rev-vdW-DF2//r²SCAN+rVV10 predicts that atomic F adsorbed on α-cristobalite SiO2(101) with 4.9 Si-H per nm² (coverage 0.61 per nm²) (remark: not checked against measurements; at best metastable, as a reacted form is lower in r2SCAN+rVV10; a bond of the surface opens) has an adsorption energy (negative if bound) of -1.07 eV and an energy of adsorption from half an isolated F$_2$ molecule of 0.11 eV.